Compound; Case; Method; Ionization potential [eV]
F6FeY; 2D slab; r²SCAN; 8.8